DFT (r2SCAN) run on InGaZnO4 (amorphous, quench rate = 270 K/ps), O atom (bonded to 1 In, 1 Ga and 1 Zn at 1.92 to 2.08 Å), defect-free, quenched sample 8 (remark: such values missed their lab check; a learned potential made the glass) finished: ¹⁷O NMR quadrupolar coupling parameter C_Q = 3.94 MHz, quadrupole asymmetry parameter η = 0.60